DFT results

Compound & Space group & Case & Method & Remark & Result \\
\hline
Zn₅CdO₆ & P3m1 & ε_biax = -1% in the (0001) plane & HSE06@PBE & - & calculated band gap 1.70 eV \\
SnTiBa₂O₆ & P4/mmm & - & DFT (PBEsol) & - & lowest optical phonon at the zone centre (negative if imaginary) -248.9 cm⁻¹; mean electronic relative permittivity 5.511 \\
ordered Al₂Sn₀.₅Si₀.₅O₅ & Amm2 & - & DFT (r2SCAN) & - & volume 10.1 Å³ per atom \\
ordered HfVSi₁.₅Ge₀.₅ & Pm & - & r2SCAN+rVV10 & - & calculated band gap 0.00 eV \\
rock-salt NbC & Fm-3m & +2.4% biaxial strain in the (001) plane & DFT (r2SCAN) & - & density of states within about 0.2 eV of the Fermi level 0.374 states/eV per atom; mean Fermi velocity 8.102 10⁵ m/s; energy relative to the unstrained cell 27.95 meV/atom; mean in-plane stress, positive in tension 15.90 GPa \\
SnZrBa₂O₆ & P4/mmm & at the lattice parameters of Pb₂ZrSnO₆ & DFT (r2SCAN) & doubtful & hole mass (harmonic mean over directions) 1.413 m_e \\
IrCoSi & Pm & - & DFT (PBEsol) & - & net magnetic moment 0.09 μB per atom \\
TiCoNi2Al2 & Amm2 & - & DFT (r2SCAN) & - & formation energy -0.44 eV per atom \\